Simulation summary

Nb3VCr2Co2 [Cmcm] was studied in HSE06 (remark: doubtful: it includes the strain energy of another functional's geometry), where its relative energy E_rel (reference: I4mm ordering) equals -28.85 meV/atom. Within r2SCAN, As1 Ca4 Cs4 P1 Sb2 [#40] is found to have a relative energy E_rel (reference: I4mm ordering) of -4.264 meV/atom. Within BEEF-vdW, As1 Ca4 K4 P3 [#38] (remark: doubtful: it includes the strain energy of another functional's geometry) is found to have a relative energy E_rel (reference: I4mm ordering) of 0.040 meV/atom. Within PET-OMAD-S (machine-learned potential), Co1 Ni4 Pd1 Pt2 Si4 [#25] is found to have a relative energy E_rel (reference: I4mm ordering) of -7.856 meV/atom.